a-InGaZnO4 obtained at a quenching rate of 270 K ps⁻¹, In atom (bonded to 6 O; 2.59 Å from the defect) at an O vacancy holding two H (charge +2; as one H on metal and a hydroxyl; the missing O was bonded to 2 In and 2 Zn; nearest metals Zn at 1.7 Å, Zn at 1.9 Å, In at 2.9 Å, In at 3.4 Å and Ga at 3.5 Å) by HSE06 on r2SCAN geometries (remark: such values missed their lab check, which had only other elements; a learned potential made the glass; includes a lasting rearrangement of the glass) → ¹¹⁵In NMR quadrupolar coupling parameter C_Q -115 MHz